Compound, Space group, Case, Functional, Remark, Result
Ca(SCN)2, C2/c, P on S's site, r2SCAN with HSE06 band edges, -, E(2+/+) - E_VBM 0.36 eV; E_CBM - E(2+/+) 4.24 eV; E(+/0) - E_VBM 1.10 eV; E_CBM - E(+/0) 3.50 eV; E(0/-) - E_VBM 2.16 eV; E_CBM - E(0/-) 2.44 eV
Ta2O5, Cm, "Mo on Ta's site, site 2a at 0.48 0 0.45, in the growth that favours it most", r2SCAN with HSE06 band edges, further charges may be stable, formation energy for E_F in the middle of the band gap 2.36 eV